First-principles data

formula & system & functional & remark & segregation energy from a substitutional site in bulk CuAl2 (negative if bound) [eV] \\
\hline
P substitution for Cu at the (101)[010] symmetric tilt GB in CuAl₂ (θ phase) & replacing copper 1.5 Å from the grain-boundary plane, one solute atom for every 0.92 nm² & DFT-r2SCAN & not checked against measurements; a lower structure of the clean boundary exists; the solute relaxes over 1 Å off that site & 0.05 \\